Calculations on V2CoNi5 (I4/mmm) with PBEsol yield a formation energy of -0.21 eV/atom.

With PBEsol, we obtain for Sr3Ca4Zn (P4/mmm) a formation energy of -0.02 eV/atom.